Crystal, Space group, System, Theory, Remark, Surface energy [J/m²]
MgCd4Se5, Cm, "(010) surface, 8.6 Å film", vdW-DF3-opt2, doubtful: it includes the strain energy of another functional's geometry, 0.44
PdCu₃(100) slab, I4/mmm, 9.2 Å slab, HSE06, doubtful: it includes the strain energy of another functional's geometry, 1.41
MnCr₂TeO₈(100) slab, Cmmm, 9.5 Å slab, MS0, not the ground state; doubtful: it includes the strain energy of another functional's geometry, 1.04
Hf4CN3, P-3m1, "(10-10) surface, 10.9 Å film", vdW-DF2, doubtful: it includes the strain energy of another functional's geometry, 1.92
BaAg2GaSn, P4/nmm, "(100) surface, 7.1 Å film", HSE06, doubtful: it includes the strain energy of another functional's geometry, 0.68
Sc2Ni2Si, Immm, "(100) surface, 3.9 Å film", r2SCAN+rVV10, -, 2.05
HfZrSn(001) slab, Pnma, 13.6 Å slab, GAM, doubtful: it includes the strain energy of another functional's geometry, 2.05
GaMoO4F, P4/nmm, "(100) surface, 13.6 Å film", LDA, doubtful: it includes the strain energy of another functional's geometry, 0.64
LaHfGe₃(112̄0) slab, P6₃/mmc, 12.8 Å slab, HSE06, doubtful: it includes the strain energy of another functional's geometry, 1.33
SrGaAlSe₄(100) slab, P4/nbm, 3.8 Å slab, LDA, doubtful: it includes the strain energy of another functional's geometry, 0.36
Ba3Sr2In4, P-3m1, "(10-11) surface, 9.2 Å film", r2SCAN, -, 0.53
Y₂TeS(112̄0) slab, P6₃/mmc, 4.0 Å slab, PBEsol, -, 0.91
IrNi₂(001) slab, I4/mmm, 5.1 Å slab, r2SCAN, -, 2.43
Ti₂NbSn(110) slab, Ama2, 4.3 Å slab, PBEsol, -, 1.85
Sc₂InGa₂N₅(100) slab, C2/m, 10.4 Å slab, r2SCAN, -, 1.61
LiRhSe₂(101̄0) slab, P3̄m1, 16.3 Å slab, AM05, doubtful: it includes the strain energy of another functional's geometry, 0.83
Mn₄FeNi₅(110) slab, C2/m, 7.7 Å slab, GAM, doubtful: it includes the strain energy of another functional's geometry, 1.94
Sc2IrO6, P42/mnm, "(001) surface, 18.7 Å film", r2SCAN, -, 1.62
LaZrSbO₆(112̄0) slab, P312, 5.4 Å slab, r2SCAN+D3(BJ)-ATM, -, 1.30
Pt₂Cu₅(001) slab, C2/c, 13.6 Å slab, r2SCAN, -, 2.07
Mg₂Pd₃Sb(112̄0) slab, P3̄m1, 4.5 Å slab, HSE06, doubtful: it includes the strain energy of another functional's geometry, 0.89
TiNbSi(101̄0) slab, P6̄2m, 5.9 Å slab, HSE06, doubtful: it includes the strain energy of another functional's geometry, 2.80
BaNbRhO₆(112̄0) slab, P312, 10.5 Å slab, r2SCAN, -, 0.53
YCoSi, P4/nmm, "(100) surface, 3.9 Å film", PET-OMat-S (machine-learned potential), -, 1.51